Computed values

Compound & Space group & Method & Remark & Mixing energy relative to Sr$_4$In$_6$O$_{12}$Te and Cd$_4$In$_6$O$_{12}$Te in the I-43m structure [meV per atom] \\
\hline
Sr3CdIn6O12Te & R3m & r²SCAN+D3(BJ)-ATM & doubtful: it includes the strain energy of another functional's geometry & -3.465 \\